Calculated properties

hybrid DFT (HSE06) run on molybdenite (molybdenum disulfide) (space group P6_3/mmc), V_Mo center, total spin moment of 0 μB in the 0 charge state and 1 μB in the -1 charge state (remark: the spin is unsure; may be a broken-symmetry spin state; such barriers missed their lab check, and real ones can be far lower) finished: classical activation energy for hole capture at charge -1, from the CC diagram = 0.34 eV, non-radiative hole-capture barrier by Marcus theory, starting from charge state -1 = 0.16 eV
hybrid DFT (HSE06) run on zinc-blende Si0.5Ge0.5, F_i center, ordered compound, not a random alloy, M_tot(q = +1) = 0 μB, M_tot(q = 0) = 1 μB (remark: the same atoms are lower as another defect; one charge is never the lowest (negative U); such barriers missed their lab check, and real ones can be far lower) finished: classical activation energy for hole capture at charge 0, from the CC diagram = 0.26 eV